Simulation summary

Within r²SCAN, C4 La4 O3 S1 (Cm) is found to have a formation energy per atom of -1.9 eV/atom.
Ni$_3$CuAl$_4$ intermetallic (P4/mmm) was studied in LDA, where its density of states within about 0.2 eV of the Fermi energy equals 0.310 states/eV per atom.
Within PBEsol, scandium tungsten nitride (ScWN$_3$) (Pmc2$_1$) is found to have a V/N of 12 Å^3/atom.
Within r²SCAN, Rh$_2$CuAl$_3$ intermetallic (P-3m1) is found to have a V/N of 13 Å^3/atom.
Within PBEsol+D3, Li1 N1 Se1 Sr2 (P4/mmm) (at the lattice parameters of LiSr$_2$NTe) is found to have a calculated smallest direct gap of 0.290 eV.
ordered Al$_{0.25}$In$_{0.75}$OF (P3m1) was studied in HISS+SOC, where its harmonic mean of the directional hole effective masses equals 3.646 m_e and its largest normal-mode wavenumber at the simulation cell's Brillouin-zone center equals 707.2 cm^-1.
ordered Mg$_{0.4}$Zn$_{0.6}$S$_{0.6}$Se$_{0.4}$ (R3m) was studied in r²SCAN (remark: doubtful), where its lattice contribution to the c-axis thermal conductivity at 300 K equals 6.443 W m-1 K-1.
vanadium tin sulfide (VSn$_2$S$_6$) (R-3) was studied in HSE06+D3(BJ), where its bulk modulus equals 46 GPa.
Within r2SCAN+D3(BJ)-ATM, Ba4 H1 I1 N2 (R-3m) is found to have a static dielectric constant of 52.
Within MACE-MPA-0 (machine-learned potential), ordered RbSnP$_{0.5}$Sb$_{0.5}$ (P3m1) is found to have a G$_H$ of 14.46 GPa, an isotropic Young's modulus in the Voigt–Reuss–Hill (VRH) scheme of 36.68 GPa, an elastic constant C$_{11}$ of 45.39 GPa, an elastic constant C$_{12}$ of 14.39 GPa, an elastic constant C$_{13}$ of 18.15 GPa and an elastic constant C$_{33}$ of 45.05 GPa.
barium zirconium lead oxide (Ba$_4$Zr$_3$PbO$_{12}$) (Im-3m) (uniaxial strain ε = -0.8% along [111]) was studied in SevenNet-l3i5 (machine-learned potential), where its V/N equals 16 Å^3/atom.
Within r²SCAN, Y$_4$AgZn intermetallic (P4/mmm) is found to have a mass per unit volume of 5.421 g/cm³, an avg. NN distance r$_{NN}$ of 3.096 angstrom, a lattice constant a of 3.577 angstrom, a length of lattice vector c of 12.66 angstrom and an avg. NN distance at the Zn site (12 neighbors) of 3.235 angstrom.
Within optPBE-vdW, Ti$_2$VW intermetallic (Fm-3m) is found to have a density of states within about 0.2 eV of the Fermi energy of 1.604 states/eV per atom, a ⟨v$_F$⟩ of 3.085 10⁵ m/s, a DOS spin polarization near E$_F$ of -13.71 % and a maximum spin magnetic moment on a single atom of 1.548 Bohr magnetons.
RbNaLi2Te2 (P4mm) was studied in r²SCAN (remark: doubtful), where its harmonic mean of the directional hole effective masses equals 0.824 m_e.
AlNbPt2 (P4/mmm) was studied in LAK, where its formation energy per atom equals -0.9 eV/atom.
Within HSE06, hafnium germanide (Hf$_2$Ge) (I4/mcm) (uniaxial strain ε = -0.5% along [110]) (remark: without LO-TO splitting) is found to have a highest-frequency Γ mode without LO–TO splitting of 253 cm^-1.
Within TASK, Ga7P2As3Sb2 (R3m) is found to have a harmonic mean of the directional hole effective masses of 0.170 m_e.
Within HSE06, S4 Se2 Sn1 W2 (P3m1) is found to have a density of states within about 0.2 eV of the Fermi energy of 0.151 states/eV per atom.
K5NaO2Po (P4/mmm) was studied in PET-MAD-S 1.6 (machine-learned potential), where its elastic constant C$_{44}$ equals 6.97 GPa, its ν$_{VRH}$ equals 0.298, its isotropic aggregate V$_P$ equals 3.498 km/s, its S-wave velocity of the polycrystalline material equals 1.876 km/s and its Debye temperature (elastic) equals 197.4 K.
Na2 O4 Rb1 Sb1 (I-42m) was studied in r²SCAN, where its V/N equals 17 Å^3/atom.
Cd2 Ge1 O6 Zn3 (R3) was studied in r²SCAN, where its lowest ω$_{opt}$(Γ) (< 0 if imaginary) equals 65.44 cm^-1.
4H-Ag (P6$_3$/mmc) (biaxial ε$_∥$ = +2%, (0001) plane) was studied in LDA (remark: doubtful), where its energy relative to the unstrained structure equals 7.937 meV atom⁻¹.
Ag1 Au4 Ba2 Mg1 Zn4 (C2/m) was studied in PET-OMat-S (machine-learned potential), where its bulk modulus equals 55 GPa.
silver silicide (Ag$_5$Si) (P-62m) was studied in SevenNet-l3i5 (machine-learned potential), where its formation energy per atom equals 0.1 eV/atom.
Within PET-OMat-S (machine-learned potential), Hf2Si3C5 (Imm2) is found to have a G$_H$ of 113.2 GPa, an isotropic Young's modulus in the Voigt–Reuss–Hill (VRH) scheme of 281.9 GPa, a ν$_{VRH}$ of 0.245, an isotropic aggregate V$_P$ of 6.774 km/s, a S-wave velocity of the polycrystalline material of 3.934 km/s and a Debye temperature (elastic) of 577.8 K.
B4 Cl3 F1 Se4 (Amm2) was studied in rVV10, where its harmonic mean of the directional hole effective masses equals 0.743 m_e, its largest normal-mode wavenumber at the simulation cell's Brillouin-zone center equals 1255 cm^-1 and its formation energy referenced to the Amm2 phases of BSeF and BSeCl equals -0.725 meV atom⁻¹.
Br4 Cs4 Fr1 H1 (I4/m) was studied in PBEsol, where its V/N equals 44 Å^3/atom.
Within HSE06, Mg$_2$YPd$_2$ intermetallic (I4/mmm) is found to have a density of states within about 0.2 eV of the Fermi energy of 0.435 states/eV per atom.
As3 Cd1 In2 P1 Si1 (Cm) was studied in PET-OMAD-S (machine-learned potential), where its V/N equals 25 Å^3/atom.
Ba2GeSe4 (Ama2) was studied in r2SCAN+SOC, where its calculated smallest direct gap equals 2.334 eV.
scandium germanide (ScGe) (Cmcm) was studied in PET-OMAD-S (machine-learned potential), where its lowest ω$_{opt}$(Γ) (< 0 if imaginary) equals 107.5 cm^-1.
ordered In$_{0.5}$Ga$_{1.5}$Sb (P-3m1) was studied in r²SCAN, where its mass per unit volume equals 6.524 g/cm³, its avg. NN distance r$_{NN}$ equals 2.939 angstrom, its lattice constant a equals 4.974 angstrom, its length of lattice vector c equals 6.742 angstrom, its average nearest-neighbor distance around In (CN = 11) equals 3.420 angstrom and its average nearest-neighbor distance around Ga (CN = 11) equals 3.208 angstrom.